TaMnFe in Amm2, -2% uniaxial strain along [100]
functional: DFT-PBEsol
total magnetic moment per atom: 0.04 Bohr magnetons per atom

Mg<sub>3</sub>O<sub>2</sub>Te in P-3m1
functional: SevenNet-0 (machine-learned potential)
remark: doubtful: it relaxed to a cell whose proportions differ from the given one's by over 8%; without LO-TO splitting
highest phonon wavenumber at q = 0 (without LO–TO splitting): 392 cm^-1